Relaxed structures from a DFT study of Hf on Al's site next to Li on Al's site in AlN (P63mc)

They can include metastable forms, forms that only their symmetry keeps from distorting, and reference structures, such as a clean host or a free molecule. Many lattices were held, and may come from another functional. Learned potentials proposed many of the starting structures, and made any amorphous part.

A supercell with the defect (78 Al, 1 Hf, 1 Li and 80 N atoms, net moment 1 μB), relaxed in HSE06:
160
Lattice="-12.4285 0 0 6.2142 -5.3817 9.9579 -1.5536 13.4542 0" pbc="T T T"
Al -3.108 1.81 0.002
Al -7.755 4.483 0.002
Al -1.565 4.49 0.003
Al -3.114 7.165 0.001
Al -1.545 9.796 0.028
Al -4.656 9.869 0.002
Al -3.153 12.607 0.032
N -7.625 -0.804 1.849
N -10.884 9.68 1.85
N -4.632 -0.889 1.895
N -1.588 -0.885 1.91
N -9.319 1.791 1.905
N -6.186 1.826 1.898
N -3.11 1.804 1.903
N -0.032 1.831 1.904
N -10.877 4.474 1.899
N -7.756 4.477 1.908
N -4.654 4.498 1.901
N -1.571 4.488 1.906
N -9.304 7.129 1.902
N -0.019 7.13 1.9
N -6.211 7.175 1.902
N -3.112 7.177 1.902
N -7.774 9.868 1.897
N -4.661 9.868 1.904
N -1.553 9.857 1.914
N -11.023 -0.83 1.969
Hf -10.897 11.664 2.311
Al -10.917 0.944 2.477
Al -4.652 0.904 2.489
Al -1.558 0.913 2.497
Al -7.734 0.961 2.485
Al -9.321 3.587 2.482
Al -6.196 3.603 2.496
Al -3.114 3.592 2.499
Al -0.014 3.604 2.49
Al -10.875 6.259 2.485
Al -7.75 6.261 2.498
Al -4.66 6.283 2.499
Al -1.573 6.265 2.501
Al -9.293 8.905 2.484
Al -0.032 8.898 2.499
Al -6.212 8.965 2.491
Al -3.118 8.962 2.503
Al -7.71 11.666 2.487
Al -4.665 11.659 2.503
Al -1.614 11.665 2.508
N -9.317 -1.799 4.403
N -6.211 -1.793 4.381
N -3.113 -1.796 4.395
N -0.025 -1.805 4.407
N -7.764 0.902 4.385
N -4.66 0.894 4.39
N -1.556 0.898 4.396
N 1.547 0.917 4.394
N -9.321 3.591 4.385
N -6.205 3.589 4.397
N -3.113 3.59 4.402
N -0.005 3.597 4.393
N -7.758 6.28 4.403
N -4.661 6.28 4.399
N -1.563 6.28 4.402
N 1.552 6.277 4.385
N -9.321 8.965 4.377
N -6.215 8.966 4.389
N -3.111 8.962 4.398
N -0.003 8.963 4.391
Al -7.751 -0.888 4.987
Al -4.659 -0.898 4.989
Al -1.566 -0.896 4.993
Al 1.529 -0.883 4.962
Al -9.324 1.798 4.974
Al -6.208 1.794 4.981
Al -3.109 1.792 4.982
Al -0.006 1.803 4.983
Al -7.766 4.477 4.968
Al -4.659 4.493 5.004
Al -1.557 4.484 4.985
Al 1.553 4.483 4.977
Al -9.323 7.172 4.968
Al -6.202 7.178 5.003
Al -3.116 7.172 5.006
Al -0.002 7.167 4.983
Al 1.555 9.845 4.991
Al -7.767 9.865 4.977
Al -4.664 9.866 4.986
Al -1.561 9.861 4.988
N -6.225 -3.585 6.863
N -3.102 -3.584 6.869
N 0.006 -3.59 6.881
N 3.107 -3.591 6.879
N -7.768 -0.896 6.875
N -4.662 -0.902 6.884
N -1.556 -0.897 6.885
N 1.551 -0.894 6.866
N -6.213 1.785 6.877
N -3.107 1.785 6.878
N -0.001 1.797 6.882
N 3.109 1.793 6.875
N -7.768 4.474 6.863
N -4.66 4.486 6.908
N -1.55 4.481 6.881
N 1.558 4.485 6.879
N -9.325 7.182 6.862
N -6.202 7.175 6.912
N -3.111 7.173 6.908
N 0.006 7.176 6.877
Al -7.766 6.278 7.398
Al -6.216 -1.799 7.478
Al -3.107 -1.799 7.481
Al 0.001 -1.792 7.464
Al 3.103 -1.79 7.46
Al -7.77 0.895 7.468
Al -4.659 0.89 7.472
Al -1.551 0.894 7.471
Al 1.553 0.897 7.461
Al -6.219 3.578 7.458
Al -3.098 3.576 7.465
Al 0.004 3.588 7.471
Al 3.109 3.585 7.464
Al -1.545 6.275 7.464
Al 1.56 6.28 7.462
Al -6.217 8.989 7.508
Al -3.111 8.98 7.467
Al 0 8.969 7.472
Al 3.113 8.974 7.469
Al -4.658 6.278 7.569
N -4.672 -4.343 9.334
N 4.447 6.153 9.29
N -1.542 -4.461 9.358
N 1.56 -4.48 9.371
N 4.655 -4.469 9.369
N -6.236 -1.764 9.371
N -3.089 -1.772 9.378
N 0.011 -1.787 9.364
N 3.101 -1.786 9.362
N -4.657 0.89 9.372
N -1.536 0.889 9.369
N 1.554 0.898 9.363
N 4.65 0.898 9.366
N -3.072 3.54 9.359
N -6.222 3.557 9.356
N 0.011 3.588 9.372
N 3.103 3.578 9.368
N -1.506 6.272 9.356
N 1.561 6.279 9.362
N -4.555 6.204 9.462
Al -3.128 -3.587 9.945
Al -4.639 4.415 9.896
Al -1.548 4.48 9.946
Al -3.053 7.196 9.894
Li -6.143 7.293 9.933
Al -6.2 -3.571 9.953
Al 0.007 -3.575 9.953
Al -4.662 -0.91 9.954
Al 1.554 -0.891 9.957
Al -6.216 1.765 9.956
Al -3.091 1.762 9.957
Al 0.005 1.793 9.957
Al 0.014 7.184 9.956
